MgCo (Fd-3m), neutral Co vacancy (site 1 of 2), 24-atom cell; TM; electronic DOS in a window of about ±0.4 eV centered on the Fermi energy: 0.829 states/eV per atom; spin polarisation in the vicinity of the Fermi level: -46.46 %; net μ_spin per cell: 15.99 μ_B; largest on-site spin moment: 1.700 μ_B
PdNi3GeSi3 (R3), neutral palladium on the nickel site, supercell size: 32 atoms; PBEsol (remark: doubtful: the average over energy may be far from the value at the Fermi level itself, and can even change the other way); electronic DOS in a window of about ±0.4 eV centered on the Fermi energy: 0.395 states/eV per atom
TaNb3Fe4Co4Ga4 (P-43m); PBEsol; V/N: 12.6 Å³ per atom
SrGeF6(110) surface (Fm-3m), thickness t = 5.9 Å; HISS; theoretical smallest valence-to-conduction band gap at the same k-point: 8.650 eV
SrAuF4 (I4/mcm), neutral gold on the strontium site, vs. pure elements, 24 atoms/cell; PBEsol; formation energy: 9.73 eV
TiTaNbCo9 (Amm2), neutral cobalt vacancy (next to 8 Co, 2 Nb and 2 Ta), vs. pure elements, 24 atoms/cell; r2SCAN (remark: doubtful: the cells may differ in a second way, such as a distortion that only some of them made, so their differences needn't come from the stated change); formation energy: 0.79 eV
HfNb3C2N2(010) surface (Cm), thickness t = 4.6 Å; r2SCAN; electronic DOS in a window of about ±0.2 eV centered on the Fermi energy: 0.659 states/eV per atom
Ta3WRu2, (101)-cut slab, ~9 Å slab cut parallel to {310} of the cubic parent structure, with Cu occupying the outermost Ru sites; r2SCAN; electronic DOS in a window of about ±0.2 eV centered on the Fermi energy: 0.744 states/eV per atom
CoPtCu4Al (Pm); PBEsol; magnetization M: 0.22 μ_B/atom
Ir5ZnAl4 (P4/mmm), silicon-for-aluminum substitution (8-fold site), sublattice concentration 1/16; r2SCAN; ΔE_sub: 1.39 eV
CaIn2SnTe4 (P2/m), neutral native calcium interstitial, supercell size: 32 atoms; LDA; electronic DOS in a window of about ±0.4 eV centered on the Fermi energy: 0.379 states/eV per atom
Sr2Sc2O5 (C2/m), (010) surface, 8.2 Å film; r²SCAN+rVV10; E_vac − E_VBM: 4.33 eV
AlB2 (P6/mmm), P substituting for B, 1 in 48; r²SCAN+D4 (remark: doubtful); ΔE_sub: 3.03 eV
Mo6Ag(100) surface (Fmmm), thickness t = 7.8 Å; r2SCAN; electronic DOS in a window of about ±0.2 eV centered on the Fermi energy: 0.849 states/eV per atom
RbNaTeBr6 (P312), neutral native rubidium interstitial, supercell size: 27 atoms; LAK; net μ_spin per cell: 1 μ_B; largest on-site spin moment: 0.148 μ_B
RuCo2NiAl4 (P4/mmm), neutral Ru vacancy, 32-atom cell; r2SCAN; electronic DOS in a window of about ±0.4 eV centered on the Fermi energy: 0.479 states/eV per atom
Au2Cu(001) surface (I4/mmm), thickness t = 16.5 Å; r²SCAN+SOC (remark: doubtful: it includes the strain energy of another functional's geometry); surface energy per unit area: 0.88 J m-2
Ca3Mg4La (P4/mmm), neutral calcium vacancy (site 1 of 2), vs. pure elements, 32 atoms/cell; SevenNet-l3i5 (machine-learned potential); formation energy: 1.08 eV
Au4Cu2Zn3(001) surface (C2/m), thickness t = 5.9 Å; r2SCAN; surface energy per unit area: 0.92 J m-2
ZrTeSe4 (P2/m); r²SCAN+D3(BJ); ΔHf: -0.77 eV/atom
ScZrIn (P63/mmc), (10-10) surface, 13.0 Å film; PET-OMat-S (machine-learned potential); surface energy per unit area: 1.27 J m-2
B11 TiAu (P4/nmm), Ru substituting for Ti, 1 in 16; PET-OMAD-S (machine-learned potential); ΔE_sub: 1.00 eV
Zr2Rh2Ag(100) surface (P4/mbm), thickness t = 11.2 Å; r2SCAN (remark: doubtful); electronic DOS in a window of about ±0.2 eV centered on the Fermi energy: 0.812 states/eV per atom
CoNi5(101) surface (P4/mmm), thickness t = 4.8 Å; PBEsol+SOC; electronic DOS in a window of about ±0.2 eV centered on the Fermi energy: 1.690 states/eV per atom; largest on-site spin moment: 1.853 μ_B; maximum absolute m_orb over all atomic sites: 0.112 μ_B
pyrite-type LiO2(001) surface, thickness t = 7.2 Å; r2SCAN (remark: doubtful: the cells may be in different spin or electronic states, so their differences needn't come from the stated change); surface energy per unit area: 0.04 J m-2
Ta5Fe(110) surface (P4/mmm), thickness t = 6.7 Å; HSE06; magnetization M: 0.13 μ_B/atom
IrPt3(100) surface (P4/nmm), thickness t = 6.9 Å; HSE06 (remark: doubtful: it includes the strain energy of another functional's geometry); surface energy per unit area: 2.25 J m-2
K2LaReN4 (I-4), (100) surface, 15.2 Å film; PBEsol; surface energy per unit area: 0.24 J m-2
HfCoSn (P-62c), neutral hafnium on the cobalt site (10-fold site), vs. pure elements, 36 atoms/cell; SevenNet-0 (machine-learned potential); formation energy: 1.91 eV
ZrAg5(110) surface (P4/mmm), thickness t = 6.2 Å; HISS; work function Φ: 4.01 eV
luzonite Cu3AsS4, silver-for-arsenic substitution, sublattice concentration 1/4; rev-vdW-DF2; electronic DOS in a window of about ±0.4 eV centered on the Fermi energy: 0.455 states/eV per atom
Sc3In3Ga2N8 (C2/m), neutral indium vacancy (site 2 of 2), supercell size: 48 atoms; OFR2 (remark: doubtful: the moment doesn't fit the electron count, so bands are partly filled on this k-mesh); theoretical largest gap near EF: 1.536 eV; theoretical energy gap between occupied and unoccupied states: 0.000 eV